DFT results

[PBEsol] AmBrO, 2D form, biaxial strain ε_∥ = +1.5%: maximum local spin moment = 5.322 μ_B, E_strained − E_unstrained = 3.280 meV per atom, average in-plane stress (tensile positive) = 1.385 N/m
[TM] monoclinic CoCuO7P2 [C2], pressurized to 8 GPa: maximum local spin moment = 2.763 μ_B
[RS-DDH] KFeF6 [R-3]: maximum local spin moment = 2.832 μ_B
[HSE06] NiAg2Mn2O6 [R3], at 4 GPa: maximum local spin moment = 2.975 μ_B